First-principles data

crystal, symmetry, functional, energy above the rivals' mixture by the RPA [meV per atom]
rhombohedral intermetallic Ni₂Bi₃, R3̄c, the RPA on the rivals' mixture (on r2SCAN's orbitals), -20
Hf3TiN4, R-3m, the RPA on the rivals' mixture (on r2SCAN's orbitals), 28
Mg5CdS6, P31m, the RPA on the rivals' mixture (on r2SCAN's orbitals), 31
tetragonal copper zinc aluminum telluride CuZn₂AlTe₄, I4̄2m, the RPA on the rivals' mixture (on r2SCAN's orbitals), 1
Sc5AsSe4, Immm, the RPA on the rivals' mixture (on r2SCAN's orbitals), 18
tetragonal titanium nitride Ti₄N₅, I4/m, the RPA on the rivals' mixture (on r2SCAN's orbitals), 79
SrCu4As2, R-3m, the RPA on the rivals' mixture (on r2SCAN's orbitals), -6
trigonal GeSiO₄, P3₁21, the RPA on the rivals' mixture (on r2SCAN's orbitals), 37